r²SCAN gives tetragonal Zn2SnSiAs4 (space group I-4) (evaluated at temperature T = 300 K) a percentage ratio of third-order to harmonic forces under classical thermal sampling of 17, a percentage contribution of four-phonon processes to the scattering of heat-carrying phonons of 9 and a coherence contribution to lattice thermal conductivity in percent of 1.
r²SCAN+U predicts that triclinic AgCo(SO4)2 (space group P-1) (remark: has imaginary modes) has a softest phonon mode frequency (negative if unstable) of -67 cm-1 and a highest lattice vibrational frequency of 1227 cm-1.